Computed values

Stillinger-Weber (force field) run on Hg2STe [I-42d] finished: V/N = 29 Å³/atom